RPBE on rescaled r²SCAN geometries gives one additional Ar atom incorporated in an amorphous TiN matrix (averaged over supercells, no ZPE correction) (remark: not checked against measurements; the glass itself settled at a site, which makes this unsure; a most stable site has a host atom moved to another place, and a lower one may have been missed; a site's energy may be too low, if the glass itself settled; a learned potential made the glass) a minimum solution energy per Ar atom, referenced to gaseous Ar of 3.02 eV.
r2SCAN gives one additional F atom incorporated in an amorphous Ti47N33O20 matrix (one cell, most stable site, distances to neighboring Ti atoms 2.05, 2.23 and 2.25 Å, without ZPE correction) (remark: not checked against measurements; a cell of the glass isn't fully settled; a most stable site has a host atom moved to another place, and a lower one may have been missed; a learned potential made the glass) an E_sol (most stable site, per atom, vs. F2 gas) of -5.16 eV.
r2SCAN predicts that one additional H atom incorporated in an amorphous Ru80P20 matrix (averaged over supercells, no ZPE correction) (remark: this method missed its lab check on diffusion barriers; a learned potential made the glass) has an E_sol (most stable site, per atom, vs. H2 gas) of 0.01 eV.
RPBE on rescaled r²SCAN geometries predicts that one additional C atom incorporated in an amorphous TaN matrix (averaged over supercells, no ZPE correction) (remark: not checked against measurements; the glass itself settled at a site, which makes this unsure; a most stable site has a host atom moved to another place, and a lower one may have been missed; a learned potential made the glass) has an E_sol per atom at the most stable site, diamond reference of -0.86 eV.